Calculated properties

formula, space group, functional, remark, formation energy referenced to the R-3m phases of Bi2SSe2 and Sb2SSe2 [meV atom⁻¹]
BiSb3S2Se4, Pm, HISS, doubtful: it includes the strain energy of another functional's geometry, -14.01